Calculated properties

compound, space group, functional, result
ordered Ga2Ge0.5Si0.5S, "I-4, no. 82", r2SCAN, "electronic permittivity 10.64; lowest optical vibration at Γ 82 cm⁻¹; highest vibration at Γ, with the longitudinal shift 402 cm⁻¹"
ordered Cd0.5Zn0.5Sb2, "F222, no. 22", r2SCAN, electronic permittivity 22.65